First-principles data

the [Cu(NH$_3$)$_4$(H$_2$O)]³⁺ complex in water (singlet, square-pyramidal) was studied in B3LYP-D4/C-PCM with 12 explicit outer waters, where its mean bond length from Cu to ammonia equals 1.918 Å, its mean bond length from Cu to water equals 2.341 Å, its number of hydrogen bonds donated to the outer waters equals 13 and its number of hydrogen bonds accepted from the outer waters equals 1.